{"compound": "Sr3Sn5", "space_group": "Cmcm", "method": "HSE06 hybrid DFT", "average DOS within approximately ±0.4 eV of the Fermi level [states/eV per atom]": 0.349}